{"compound": "Al dangling bond (backed by three N) with added OH near the interface of Si3N4 on the polar faces of Al0.25Ga0.75N", "system": "0.7 Å deep in Al₀.₂₅Ga₀.₇₅N, measured from interface 1, its cation face (0001) adjoining Si₃N₄", "method": "r²SCAN", "remark": "one site in one model; shallow levels aren't counted; a lower structure may be missing; its depth differs with its charge", "charge state stable throughout the band gap of Al₀.₂₅Ga₀.₇₅N [e]": 0.00}